DFT results

When BaPRu (space group P4/nmm) is calculated with PBEsol+DMFT, the max. long-lived d moment (PM state) is 0.060 μ_B, the highest instantaneous on-site magnetic moment of the d electrons is 1.425 μ_B and the mass enhancement factor is 1.041. When the (010) facet of InScSe₃Zn (space group P2₁/m) (7.7 Å film) is calculated with WC, the IP is 4.9 eV. We ran DFT (LDA) on a neutral Al-on-Sc antisite (next to 4 Ag and 4 Al) in Sc4AgAl3 (space group Pmmm) (32-atom cell, from the pure elements) (remark: doubtful: it includes the strain energy of another functional's geometry) and found that its formation energy E_f is 0.8 eV. When GaIn₇P₈ (space group Cm) is calculated with r²SCAN+D3(BJ)-ATM, the calculated maximum gap around the Fermi energy is 1.019 eV and the calculated electronic gap between occupied and empty levels is 1.019 eV.